formula; space group; case; functional; remark; formation energy [eV/atom]
PdNiIn2; Fm-3m, No. 225; -; TM; doubtful: it includes the strain energy of another functional's geometry; -0.35
RhAsS; P2_13, No. 198; -; PET-OMat-S (machine-learned potential); -; -0.61
TaNb3Ni4Si4; Pm; -; PBEsol; -; -0.79
SrCaMg8Ge6; I4/mmm; -; TM; doubtful: the cell isn't fully relaxed; -0.38
ordered W0.25Mo0.75C; Pmn2_1, No. 31; -; HSE06; doubtful: it includes the strain energy of another functional's geometry; -0.19
HfTaSSe3; Pm, No. 6; two-dimensional crystal, thickness 1 layer; rev-vdW-DF2; -; -1.06
Ta2WGe3Si3; C2, No. 5; -; HSE06; doubtful: it includes the strain energy of another functional's geometry; -0.27
TiFeIrGa; F-43m, No. 216; -; r2SCAN; -; -0.60
Zr6MoRh; I4/mmm; -; WC; doubtful: it includes the strain energy of another functional's geometry; -0.21
La4AgAl; P4/mmm, No. 123; -; LDA; doubtful: it includes the strain energy of another functional's geometry; -0.16
Hf2Ir2CoNiAlGa; I2_12_12_1, No. 24; -; PBEsol; -; -0.74
Hf2Co4Ga3; C2/m, No. 12; -; WC; doubtful: it includes the strain energy of another functional's geometry; -0.40
La4PdPtN4; Cmmm; -; HSE06; doubtful: it includes the strain energy of another functional's geometry; -1.37
W2MoVO8; Cmmm; -; r2SCAN; -; -2.24
Y2Ir6AlB3; P-6m2, No. 187; -; r2SCAN; -; -0.74
Hf2PdSi2; Immm; -; PBEsol; -; -0.93